Simulation summary

Q: What does r2SCAN+rVV10 give for WPtNi2 [I-4m2]?
A: The resistivity times mean free path, ρλ (in the basal plane) is 8.912 10⁻¹⁶ Ω m² and the resistivity times mean free path, ρλ (along c) is 29.11 10⁻¹⁶ Ω m².

Task: estimate the WC result for Pb3Hf2SnO9 [P3m1] (remark: doubtful: it includes the strain energy of another functional's geometry).
Answer: energy of formation -2.25 eV/atom